First-principles data

[r²SCAN+rVV10] ZnSb₂H₄F₁₆ (No. 2): mean Bader charge on zinc atoms = 1.57 e, mean Bader charge on antimony atoms = 3.40 e, mean Bader charge on hydrogen atoms = 0.77 e, mean Bader charge on fluorine atoms = -0.72 e
[r²SCAN+rVV10] ordered SrTe₀.₂₅Se₀.₇₅ (No. 13): mean Bader charge on strontium atoms = 1.50 e, mean Bader charge on tellurium atoms = -1.46 e, mean Bader charge on selenium atoms = -1.51 e
[r2SCAN] Zr₆MoSb₂ (No. 189): mean Bader charge on zirconium atoms = 0.98 e, mean Bader charge on molybdenum atoms = -2.22 e, mean Bader charge on antimony atoms = -1.83 e
[r2SCAN] ZrCoIn (No. 51): mean Bader charge on zirconium atoms = 1.39 e, mean Bader charge on cobalt atoms = -1.05 e, mean Bader charge on indium atoms = -0.34 e